DFT results

compound, space group, case, functional, result, lab value
MnFeCo₂Ni₄, "C2/m, monoclinic", -, PET-OMat-S (machine-learned potential), lowest optical phonon frequency at Γ (imaginary shown as negative) 116.0 cm⁻¹, -
InGa2AlO6, R3, -, LDA, "lowest optical phonon frequency at Γ (imaginary shown as negative) 156.9 cm⁻¹; ε∞ (isotropic average) 4.149; n_avg (long-wavelength limit, mean over directions) 2.037; optical anisotropy Δn (ne − no) -0.029", -
Ga₂Se₂Te, -, free-standing 2D crystal, CHGNet 0.3.0 (machine-learned potential), lowest optical phonon frequency at Γ (imaginary shown as negative) -53.18 cm⁻¹, -
Y2Sc3InN6, C2/m, -, PET-OMAD-S+D3(BJ) (machine-learned potential), lowest optical phonon frequency at Γ (imaginary shown as negative) 126.4 cm⁻¹, -
PbMg₂N₂, "P3̄m1, trigonal", -, PBE+D3(BJ), lowest optical phonon frequency at Γ (imaginary shown as negative) 66.90 cm⁻¹, -
Zr2CN, P4/mmm, "+3% biaxial strain in the (100) plane, other dimensions held", PBE, lowest optical phonon frequency at Γ (imaginary shown as negative) 187.4 cm⁻¹, -
Ba₂ZrTiO₆, "P4mm, tetragonal", under uniaxial strain of +2% in the [100] direction, PET-MAD-S 1.6 (machine-learned potential), lowest optical phonon frequency at Γ (imaginary shown as negative) 90.47 cm⁻¹, -
NaH, Fm-3m, -0.75% biaxial strain in the (001) plane, PBEsol, "lowest optical phonon frequency at Γ (imaginary shown as negative) 501.0 cm⁻¹; ε∞ (isotropic average) 3.262; n_avg (long-wavelength limit, mean over directions) 1.806; optical anisotropy Δn (ne − no) 0.008", "unstrained NaH (B1, Fm-3m): refractive index 1.47 (at 589 nm)"
CuAu-ordered InGaSb₂, -, under uniaxial strain of -2.4% in the [100] direction, PBE, lowest optical phonon frequency at Γ (imaginary shown as negative) 39.92 cm⁻¹, -
ScInSe₂Te, "R3m, rhombohedral", -, r2SCAN+rVV10, lowest optical phonon frequency at Γ (imaginary shown as negative) 17.98 cm⁻¹, -
InBSb₂, "P4̄m2, tetragonal", -, PBE, lowest optical phonon frequency at Γ (imaginary shown as negative) 41.99 cm⁻¹, -
InGaB₂N₄, "Pm, monoclinic", -, MACE-MPA-0 (machine-learned potential), lowest optical phonon frequency at Γ (imaginary shown as negative) 68.49 cm⁻¹, -
Ge₂Si, "I4̄m2, tetragonal", "+2% equibiaxial strain in (001), other strain components zero", LDA, lowest optical phonon frequency at Γ (imaginary shown as negative) 82.73 cm⁻¹, -
Ga5P2As2Sb, I-4m2, -, GFN1-xTB (tight binding), lowest optical phonon frequency at Γ (imaginary shown as negative) 35.59 cm⁻¹, -
fluorite-type PtSn2, Fm-3m, -1.6% biaxial strain in the (001) plane, PBE, lowest optical phonon frequency at Γ (imaginary shown as negative) 124.0 cm⁻¹, -
Al₂AsSb, "R3m, rhombohedral", under biaxial strain of +1.5% in the (0001) plane, LDA, lowest optical phonon frequency at Γ (imaginary shown as negative) 57.31 cm⁻¹, -